Simulation summary

formula & space group & theory & result \\
\hline
Ba3BiAs & P21/c & r2SCAN+rVV10 & Ba 5p electron count per atom (filled states) 6.0; barycentre of the filled part of the Ba 5p band referenced to the valence band edge E$_v$ -13.53 eV; Bi 6s electron count per atom (filled states) 1.8; barycentre of the filled part of the Bi 6s band referenced to the valence band edge E$_v$ -9.53 eV; Bi 6p electron count per atom (filled states) 4.9; barycentre of the filled part of the Bi 6p band referenced to the valence band edge E$_v$ -1.03 eV \\
Sc$_3$PdSe & Cmcm & DFT (r2SCAN) & Sc 3d electron count per atom (filled states) 1.8; occupied Sc 3d band centre relative to E$_F$ -1.82 eV; Pd 4d electron count per atom (filled states) 9.2; occupied Pd 4d band centre relative to E$_F$ -3.59 eV; Se 4p electron count per atom (filled states) 4.7; occupied Se 4p band centre relative to E$_F$ -4.83 eV \\
La$_2$EuPt$_3$Pb$_3$ & Amm2 & DFT (r2SCAN) & La 5d electron count per atom (filled states) 2.1; occupied La 5d band centre relative to E$_F$ -2.61 eV; La 4f electron count per atom (filled states) 0.2; occupied La 4f band centre relative to E$_F$ -1.98 eV; Eu 5d electron count per atom (filled states) 1.7; occupied Eu 5d band centre relative to E$_F$ -3.00 eV \\
CH$_4$LiO$_3$P & P2$_1$/c & r2SCAN+rVV10 & H 1s electron count per atom (filled states) 0.7; barycentre of the filled part of the H 1s band referenced to the valence band edge E$_v$ -5.59 eV; C 2p electron count per atom (filled states) 3.6; barycentre of the filled part of the C 2p band referenced to the valence band edge E$_v$ -3.32 eV; P 3p electron count per atom (filled states) 1.4; barycentre of the filled part of the P 3p band referenced to the valence band edge E$_v$ -5.18 eV \\
TaOCl$_2$ & C2/m & r2SCAN+rVV10 & Ta 5d electron count per atom (filled states) 2.9; barycentre of the filled part of the Ta 5d band referenced to the valence band edge E$_v$ -3.68 eV; O 2p electron count per atom (filled states) 4.8; barycentre of the filled part of the O 2p band referenced to the valence band edge E$_v$ -4.06 eV; Cl 3p electron count per atom (filled states) 5.3; barycentre of the filled part of the Cl 3p band referenced to the valence band edge E$_v$ -3.96 eV \\
Pd$_5$GeP & P4/mmm & DFT (r2SCAN) & P 3p electron count per atom (filled states) 3.5; occupied P 3p band centre relative to E$_F$ -5.71 eV \\
FrNi2Te3 & P-3m1 & r2SCAN+rVV10 & Ni 3d electron count per atom (filled states) 8.9; barycentre of the filled part of the Ni 3d band referenced to the valence band edge E$_v$ -1.70 eV; Te 5s electron count per atom (filled states) 1.8; barycentre of the filled part of the Te 5s band referenced to the valence band edge E$_v$ -11.47 eV; Te 5p electron count per atom (filled states) 4.5; barycentre of the filled part of the Te 5p band referenced to the valence band edge E$_v$ -3.10 eV \\
Sr$_2$NiPuO$_6$ & P2$_1$/c & r2SCAN+U & O 2p electron count per atom (filled states) 4.9; barycentre of the filled part of the O 2p band referenced to the valence band edge E$_v$ -2.86 eV \\
C$_7$H$_5$BrO$_2$ & C2/c & r2SCAN+rVV10 & Br 4p electron count per atom (filled states) 5.0; barycentre of the filled part of the Br 4p band referenced to the valence band edge E$_v$ -2.06 eV \\
CuTi$_8$N$_4$ & C2/m & DFT (r2SCAN) & Cu 3d electron count per atom (filled states) 9.7; occupied Cu 3d band centre relative to E$_F$ -2.77 eV; Ti 3d electron count per atom (filled states) 2.7; occupied Ti 3d band centre relative to E$_F$ -2.15 eV; N 2p electron count per atom (filled states) 4.1; occupied N 2p band centre relative to E$_F$ -5.44 eV \\
C$_{18}$H$_{14}$FN$_3$O$_2$S$_2$ & P-1 & r2SCAN+rVV10 & C 2p electron count per atom (filled states) 2.7; barycentre of the filled part of the C 2p band referenced to the valence band edge E$_v$ -5.45 eV; H 1s electron count per atom (filled states) 0.7; barycentre of the filled part of the H 1s band referenced to the valence band edge E$_v$ -6.08 eV; O 2p electron count per atom (filled states) 4.4; barycentre of the filled part of the O 2p band referenced to the valence band edge E$_v$ -4.60 eV \\
CsBaCuF$_6$ & C2/m & DFT (r2SCAN) & Cs 5p electron count per atom (filled states) 6.0; barycentre of the filled part of the Cs 5p band referenced to the valence band edge E$_v$ -4.79 eV; Ba 5p electron count per atom (filled states) 5.9; barycentre of the filled part of the Ba 5p band referenced to the valence band edge E$_v$ -8.96 eV; Cu 3d electron count per atom (filled states) 8.8; barycentre of the filled part of the Cu 3d band referenced to the valence band edge E$_v$ -2.86 eV \\
CoRh$_2$F$_{11}$ & Iba2 & r2SCAN+U+rVV10 & Co 3d electron count per atom (filled states) 7.0; occupied Co 3d band centre relative to E$_F$ -3.02 eV; Rh 4d electron count per atom (filled states) 6.5; occupied Rh 4d band centre relative to E$_F$ -3.95 eV; F 2p electron count per atom (filled states) 5.5; occupied F 2p band centre relative to E$_F$ -3.78 eV \\
C$_2$H$_8$CdCl$_3$N & P2$_1$/c & r2SCAN+rVV10 & C 2p electron count per atom (filled states) 3.1; barycentre of the filled part of the C 2p band referenced to the valence band edge E$_v$ -4.26 eV; Cl 3p electron count per atom (filled states) 5.7; barycentre of the filled part of the Cl 3p band referenced to the valence band edge E$_v$ -1.04 eV \\
Pt$_3$InB & R-3m & DFT (r2SCAN) & B 2p electron count per atom (filled states) 2.4; occupied B 2p band centre relative to E$_F$ -5.62 eV \\
Na$_2$ThUN$_4$ & P2/m & DFT (r2SCAN) & U 5f electron count per atom (filled states) 2.6; barycentre of the filled part of the U 5f band referenced to the valence band edge E$_v$ -1.43 eV; N 2p electron count per atom (filled states) 3.9; barycentre of the filled part of the N 2p band referenced to the valence band edge E$_v$ -1.88 eV \\